- CoMn4Ni2Pt (space group #99): PET-OMat-S (machine-learned potential) lowest optical phonon at the zone centre (negative if imaginary) 78.77 cm⁻¹
- Hf2S3Se3, 2D sheet: MACE-MPA-0 (machine-learned potential) (remark: doubtful) lowest optical phonon at the zone centre (negative if imaginary) 42.40 cm⁻¹
- Si3Sn (space group #42), +1% uniaxial strain parallel to [001]: GFN1-xTB (tight binding) lowest optical phonon at the zone centre (negative if imaginary) 75.86 cm⁻¹
- GaO8Sc3Zn2 (space group #166): PBEsol lowest optical phonon at the zone centre (negative if imaginary) 104.0 cm⁻¹, mean electronic relative permittivity 4.507, long-wavelength refractive index (mean over directions) 2.123, birefringence (extraordinary less ordinary index) -0.030
- NaCuSe (space group P4/nmm), -1.2% uniaxial strain along [110]: RPBE lowest optical phonon at the zone centre (negative if imaginary) 55.52 cm⁻¹
- Al4AsGaP4 (space group #160), at a pressure of 6 GPa: PBEsol lowest optical phonon at the zone centre (negative if imaginary) 52.13 cm⁻¹, mean electronic relative permittivity 8.845, long-wavelength refractive index (mean over directions) 2.974, birefringence (extraordinary less ordinary index) -0.005
- TlInS2-II (space group R-3m): LDA lowest optical phonon at the zone centre (negative if imaginary) 48.87 cm⁻¹
- Zn4S2SeTe (space group P3m1): Stillinger-Weber (force field) lowest optical phonon at the zone centre (negative if imaginary) 53.23 cm⁻¹
- WMoSTe3 (space group P3m1), +2% biaxial strain in the (0001) plane, other dimensions held: rev-vdW-DF2 lowest optical phonon at the zone centre (negative if imaginary) 22.71 cm⁻¹
- cubic K3Sb, at a pressure of 4 GPa: PBE+D3 lowest optical phonon at the zone centre (negative if imaginary) 91.80 cm⁻¹
- Al3B4N7 (space group #8): rVV10 lowest optical phonon at the zone centre (negative if imaginary) -111.7 cm⁻¹
- h-BN (space group #194), +1.6% uniaxial strain parallel to [11-20]: LDA lowest optical phonon at the zone centre (negative if imaginary) 60.02 cm⁻¹